First-principles data

scandium tantalate in C2/m | r2SCAN (remark: without LO-TO splitting) | ω_max(Γ) 875 cm-1